With LDA, we obtain for neutral H at an interstitial site in hexagonal Zr6RhAl2 (P-62m, hexagonal) (27-atom cell, μi = μi(pure element)) (remark: doubtful: it includes the strain energy of another functional's geometry) a defect formation energy of -1.04 eV.
With OFR2, we obtain for a neutral Te vacancy (site 1 of 3) in Zn4STe3 (P1) (32-atom cell, from the pure elements) (remark: doubtful: it includes the strain energy of another functional's geometry) a defect formation energy of 3.13 eV.
With PBEsol+SOC, we obtain for a neutral missing Se atom (site 1 of 4) in orthorhombic Mg2PbSnSe4 (Pmm2, orthorhombic) (32-atom cell, μi = μi(pure element)) (remark: doubtful: it includes the strain energy of another functional's geometry) a defect formation energy of 2.69 eV.
With LDA, we obtain for a neutral missing Zr atom (11-fold site) in trigonal Zr6ZnSb2 (P31m, trigonal) (27-atom cell, μi = μi(pure element)) (remark: doubtful: it includes the strain energy of another functional's geometry) a defect formation energy of 3.25 eV.